mBEEF predicts that Tl₂SnPbS₃ (space group Cm) (remark: doubtful: it includes the strain energy of another functional's geometry) has an excess enthalpy over a mechanical mixture of C2/m Tl₂Pb₂S₃ and C2/m Tl₂Sn₂S₃ of 0.854 meV/atom.